In experiments on GeS (Pnma), the band gap is 1.6 eV. GeS (Imma) was studied in rev-vdW-DF2, where its calculated band gap equals 0.0 eV. the Al$_2$CrMn (110) surface (P4mm) (film 10.2 angstroms in thickness) was studied in HSEsol, where its calculated band gap equals 0.0 eV. the AgSSrTe$_2$Y (010) surface (Cmcm) (film 14.3 angstroms in thickness) was studied in hybrid DFT (HSE06), where its calculated band gap equals 1.7 eV. Within hybrid DFT (HSE06), the ordered MgSe$_{0.8}$Te$_{0.2}$ (100) surface (I$\bar{4}$m2) (film 4.3 angstroms in thickness) is found to have a calculated band gap of 3.3 eV. Within hybrid DFT (HSE06), the CrMoNbTa (110) surface (F$\bar{4}$3m) (film 6.6 angstroms in thickness) is found to have a calculated band gap of 0.0 eV. TaV4Mo5 (P4/mmm) was studied in hybrid DFT (HSE06), where its calculated band gap equals 0.0 eV. Within hybrid DFT (HSE06), Cu$_4$ScYZr$_6$ (I4mm) is found to have a calculated band gap of 0.0 eV. Within DFT (r2SCAN), the (110) surface of TiRu5Al4 (P4/mmm) (8.5 Å film) is found to have a calculated band gap of 0.0 eV. Within hybrid DFT (HSE06), the (0001) surface of Ti3Mo2 (R-3m) (18.3 Å film) is found to have a calculated band gap of 0.0 eV. the Au$_4$RhSc$_5$ (110) surface (P4/mmm) (film 7.0 angstroms in thickness) was studied in HSE12s, where its calculated band gap equals 0.0 eV. Within PBEsol+DMFT, a two-dimensional structure of S$_4$VW (Pmma) (2L) is found to have a calculated band gap of 0.0 eV. Within r²SCAN+D3(BJ)-ATM, Mg$_3$Sc$_3$Y (P6$_3$/m) is found to have a calculated band gap of 0.0 eV. Within HSE12, a (010) surface slab of InTi$_4$ (~8 Å slab cut parallel to the {001} planes of the tetragonal parent structure) is found to have a calculated band gap of 0.0 eV. Within DFT (LDA), the (100) surface of V2Al3 (P4/m) (9.0 Å film) is found to have a calculated band gap of 0.0 eV. C$_3$Ge$_2$S$_3$SiZn$_3$ (P31m) was studied in hybrid DFT (HSE06), where its calculated band gap equals 2.4 eV. Within r²SCAN+D3(BJ)+SOC, a two-dimensional structure of SbScSeTe$_2$ (C2/m) (layer count 1) is found to have a calculated band gap of 1.1 eV.